Calculated properties

## YLuAsBi (space group R3m), (11-20) facet, thickness t = 8.4 Å
DFT (PBE) results
average nearest-neighbor distance ⟨dNN⟩: 2.857 Å
slab thickness d between the centres of the outermost atoms: 7.056 Å
closest atom–atom distance: 2.765 Å

## AlGaSe3 (space group R3c)
DFT (PBE) results
enthalpy of formation: -0.59 eV atom⁻¹